crystal  space group  case  functional  remark  V/N [Å^3/atom]
Cu2HgSnS4  I-42m  -  HSE  -  21.6
TaNbCN  P-6m2  -  optB88-vdW  -  11.3
Ca2Pt3Zn  R-3m, no. 166  -  HSE  -  18.5
Li6PO5I  F-43m, no. 216  -  GGA-PBEsol  -  11.4
Rh7Sn  Fm-3m, no. 225  -  HSE  -  14.2
Y2PdSn  Amm2  -  MACE-MPA-0 (machine-learned potential)  -  25.5
full-Heusler VRu2Si  -  10 GPa  r²SCAN  not the ground state  12.4
V4Cu2CN  P-3m1  -  r2SCAN+SOC  -  11.2